sodium hydroselenide [No. 11]; r2SCAN (remark: without LO-TO splitting); highest zone-center phonon frequency: 2338 cm⁻¹
ordered In0.6Ga0.2Al0.2As [No. 8], with the lattice vectors of In3GaAlP5; PBEsol (remark: without LO-TO splitting); highest zone-center phonon frequency: 393 cm⁻¹
chlorine monofluoride [No. 14], at 4.5 GPa; r²SCAN+D3(BJ) (remark: without LO-TO splitting); highest zone-center phonon frequency: 687 cm⁻¹
Ba2MoCuN [P4/mmm]; PBEsol (remark: without LO-TO splitting); highest zone-center phonon frequency: 511 cm⁻¹